ωB97M-V//ωB97X-D3(BJ) gives gaseous SiHCl (name: chlorosilylene) a first vertical ionization energy of 9.45 eV, an IE_ad of 9.13 eV and an EA_ad of 1.05 eV.
r2SCAN-D4//ωB97X-D3(BJ) gives gaseous BeO (name: beryllium monoxide) (remark: not checked against measurements) a first vertical ionization energy of 9.97 eV, an IE_ad of 9.74 eV, an electron affinity at the fixed neutral geometry of 2.25 eV, an EA_ad of 2.31 eV and a vertical detachment energy of the anion of 2.32 eV.
r2SCAN-D4//ωB97X-D3(BJ) gives gaseous Ru(Me-amd)2(CO) (name: carbonylbis(N,N'-dimethylacetamidinato)ruthenium) (remark: not checked against measurements) a first vertical ionization energy of 6.17 eV, an IE_ad of 6.08 eV, an adiabatic electron affinity (AEA) for forming the rearranged anion of 0.89 eV and a VDE of the anion after isomerisation of 2.00 eV.
ωB97M-V//ωB97X-D3(BJ) predicts that gaseous AlMe3(AsH3) (name: (arsine)trimethylaluminium) (remark: not checked against measurements) has a first vertical ionization energy of 9.23 eV, an IE_ad of 8.25 eV, an electron affinity (adiabatic, anion in loosely held pieces) of 0.42 eV and an anion vertical detachment energy (anion consists of loosely bound fragments) of 2.73 eV.